According to DD-PBE0 on HSE06 geometries, the point defect Os_Si in β-Si3N4 (P6_3/m) (charge +2, spin 1, about Cs symmetry, nucleus: Os with 4 N at 1.81 to 1.89 Å, part of the defect and with the most spin) (remark: the ground state is unsure) has a N↑ − N↓ in the atom's Voronoi cell of 1.046 electrons.

At the r²SCAN on HSE06 geometries level, the point defect Br_O in monoclinic HfO2 (charge 0, spin 1/2, on the O site with 3 Hf at a mean 2.08 Å, about C1 symmetry, nucleus: Hf with 7 O at 2.04 to 2.23 Å, 3.24 Å from the atom with the most spin) shows a N↑ − N↓ in the atom's Voronoi cell of 0.038 electrons.

According to HSE, N on C's site next to Si on C's site in 4H-SiC (P63mc) (4H polytype, charge 0, spin 1/2, on the hexagonal site of C and the quasi-cubic site of C, about Cs symmetry, nucleus: Si with 3 C at 1.87 to 1.90 Å and 1 N at 1.88 Å, 2.78 Å from the atom with the most spin) (remark: this charge is never the stable one) has a N↑ − N↓ in the atom's Voronoi cell of 0.094 electrons, a s contribution to the site's PAW-sphere spin magnetisation of 0.001 electrons, an integrated p spin density inside the atomic PAW sphere of 0.019 electrons and a d-orbital spin population in the atom's PAW sphere of 0.013 electrons.

According to DD-PBE0 on HSE06 geometries, the V_Ge-Sb_Ge associate in Ge (at the measured lattice, charge -1, spin 1, about C3v symmetry, nucleus: Ge with 4 Ge at 2.45 to 2.48 Å, 4.26 Å from the atom with the most spin, mean of 6 alike) (remark: the ground state is unsure; probably depends on the cell's size) has a N↑ − N↓ in the atom's Voronoi cell of 0.033 electrons.

According to HSE, the S_Si-Ga_Si associate in Si (charge 0, spin 1/2, about C3v symmetry, nucleus: Si with 4 Si at 2.35 to 2.36 Å, 3.86 Å from the atom with the most spin, mean of 3 alike) (remark: probably depends on the cell's size) has a N↑ − N↓ in the atom's Voronoi cell of 0.008 electrons, a s contribution to the site's PAW-sphere spin magnetisation of 0.001 electrons and an integrated p spin density inside the atomic PAW sphere of 0.001 electrons.

According to HSE, the H_i-La_Zr associate in baddeleyite (ZrO2) (charge -1, spin 1/2, about C1 symmetry, nucleus: Zr with 7 O at 2.04 to 2.26 Å, 3.34 Å from the atom with the most spin) (remark: this charge is never the stable one) has a N↑ − N↓ in the atom's Voronoi cell of 0.051 electrons, a s contribution to the site's PAW-sphere spin magnetisation of 0.004 electrons and a d-orbital spin population in the atom's PAW sphere of 0.033 electrons.

At the r²SCAN on HSE06 geometries level, the H_i-Al_Zr associate in ordered Hf0.5Zr0.5O2 (Pc) (polar orthorhombic phase, Hf and Zr in alternate (001) planes, charge +1, spin 1/2, about C1 symmetry, nucleus: Hf with 7 O at 2.05 to 2.27 Å, 2.11 Å from the atom with the most spin) (remark: a lower, rearranged state exists) shows a N↑ − N↓ in the atom's Voronoi cell of -0.008 electrons.

At the r²SCAN on HSE06 geometries level, Mg on B's site next to interstitial H in h-BN (P63/mmc) (at the measured lattice, charge -1, spin 1/2, about Cs symmetry, nucleus: N with 3 B at 1.45 to 1.51 Å and 1 Mg at 2.25 Å, 1.51 Å from the atom with the most spin) (remark: this charge is never the stable one) shows a N↑ − N↓ in the atom's Voronoi cell of 0.043 electrons.

At the PBEsol on HSE06 geometries level, the Al_Si-Al_Si associate in zircon-type HfSiO4 (charge -1, spin 1/2, about Cs symmetry, nucleus: Al with 4 O at 1.70 to 1.81 Å, part of the defect, 1.81 Å from the atom with the most spin) (remark: this charge is never the stable one) shows a N↑ − N↓ in the atom's Voronoi cell of -0.005 electrons.

According to r²SCAN on HSE06 geometries, Cl on O's site in cubic Y2O3 (Ia-3) (charge -1, spin 1, about C1 symmetry, nucleus: Y with 5 O at 2.17 to 2.38 Å and 1 Cl at 2.64 Å, 3.96 Å from the atom with the most spin) has a N↑ − N↓ in the atom's Voronoi cell of 0.246 electrons.

At the DD-PBE0 on HSE06 geometries level, the point defect Cr_Ga in gallium phosphide (GaP) (charge 0, spin 3/2, about C3v symmetry, nucleus: Ga with 4 P at 2.36 to 2.38 Å, 3.83 Å from the atom with the most spin, mean of 6 alike) shows a N↑ − N↓ in the atom's Voronoi cell of 0.007 electrons.

At the DD-PBE0 on HSE06 geometries level, the Cu_i-La_Al associate in sapphire (Al2O3) (charge +3, spin 1, about C1 symmetry, nucleus: La with 9 O at 2.12 to 2.89 Å, part of the defect, 4.09 Å from the atom with the most spin) shows a N↑ − N↓ in the atom's Voronoi cell of 0.003 electrons.

At the r²SCAN on HSE06 geometries level, the point defect Y_La in A-type La2O3 (charge +1, spin 1/2, about C1 symmetry, nucleus: La with 7 O at 2.32 to 2.80 Å, 2.8 Å from the atom with the most spin) shows a N↑ − N↓ in the atom's Voronoi cell of -0.005 electrons.

According to r²SCAN on HSE06 geometries, the point defect Ag_Si in zinc-blende Si0.5Ge0.5 (F-43m) (an ordered alloy, charge 0, spin 1/2, about Cs symmetry, nucleus: Ge with 3 Si at 2.38 to 2.40 Å and 1 Ag at 2.54 Å, with the most spin, mean of 2 alike) (remark: not the lowest state that a search found; not HSE06's ground state; may be spin-contaminated; sensitive to the k-mesh) has a N↑ − N↓ in the atom's Voronoi cell of 0.216 electrons.

According to DD-PBE0 on HSE06 geometries, the point defect Ni_Si in Si2N2O (Cmc2_1) (charge +1, spin 5/2, about C1 symmetry, nucleus: Si with 1 O at 1.61 Å and 3 N at 1.70 to 1.75 Å, 3.06 Å from the atom with the most spin) has a N↑ − N↓ in the atom's Voronoi cell of 0.005 electrons.

According to PBEsol on HSE06 geometries, the Zn_Ga-F_O associate in monoclinic Ga2O3 (charge +1, spin 1/2, on the Ga site with 4 O at a mean 1.84 Å and the O site with 3 Ga at a mean 1.91 Å, about C1 symmetry, nucleus: Ga with 6 O at 1.92 to 2.07 Å, 2.03 Å from the atom with the most spin) has a N↑ − N↓ in the atom's Voronoi cell of -0.004 electrons.

At the r²SCAN on HSE06 geometries level, Mg on C's site next to interstitial H in C (Fd-3m) (charge +1, spin 1, about C3v symmetry, nucleus: C with 3 C at 1.47 to 1.53 Å and 1 Mg at 1.83 Å, with the most spin, mean of 3 alike) shows a N↑ − N↓ in the atom's Voronoi cell of 0.380 electrons.

At the HSE level, the point defect Ir_Sn in rutile SnO2 (charge +2, spin 1/2, about D2h symmetry, nucleus: Sn with 6 O at 2.04 to 2.16 Å, 3.75 Å from the atom with the most spin, mean of 4 alike) shows a N↑ − N↓ in the atom's Voronoi cell of -0.001 electrons and an integrated p spin density inside the atomic PAW sphere of -0.001 electrons.

At the r²SCAN on HSE06 geometries level, the Sc_Ga-Mn_Ga associate in gallium nitride (GaN) (charge -1, spin 5/2, about Cs symmetry, nucleus: Sc with 4 N at 2.02 to 2.07 Å, part of the defect, 3.2 Å from the atom with the most spin) shows a N↑ − N↓ in the atom's Voronoi cell of 0.029 electrons.

According to DD-PBE0 on HSE06 geometries, the point defect Ga_P in indium phosphide (InP) (charge +3, spin 1/2, about Cs symmetry, nucleus: In with 4 P at 2.53 to 2.63 Å, 3.66 Å from the atom with the most spin, mean of 2 alike) (remark: this charge is never the stable one) has a N↑ − N↓ in the atom's Voronoi cell of 0.003 electrons.

According to HSE, the point defect Ir_In in cubic In2O3 (charge +3, spin 3/2, on the In site with 6 O at a mean 2.18 Å, about S6 symmetry, nucleus: In with 6 O at 2.09 to 2.38 Å, 3.4 Å from the atom with the most spin, mean of 6 alike) has a N↑ − N↓ in the atom's Voronoi cell of 0.007 electrons, an integrated p spin density inside the atomic PAW sphere of 0.004 electrons and a d-orbital spin population in the atom's PAW sphere of 0.004 electrons.

According to HSE, the S_O-Hf_Si associate in α-quartz SiO2 (P3_221) (charge +3, spin 1/2, about C1 symmetry, nucleus: S with 1 O at 1.58 Å and 1 Si at 2.34 Å, part of the defect and with the most spin) has a N↑ − N↓ in the atom's Voronoi cell of 0.723 electrons, a s contribution to the site's PAW-sphere spin magnetisation of 0.018 electrons, an integrated p spin density inside the atomic PAW sphere of 0.465 electrons and a d-orbital spin population in the atom's PAW sphere of 0.006 electrons.

According to r²SCAN on HSE06 geometries, the Zr_Al-Zn_Al associate in aluminum nitride (AlN) (charge -1, spin 1/2, about Cs symmetry, nucleus: Zn with 4 N at 1.99 to 2.06 Å, part of the defect, 2.87 Å from the atom with the most spin) has a N↑ − N↓ in the atom's Voronoi cell of 0.018 electrons.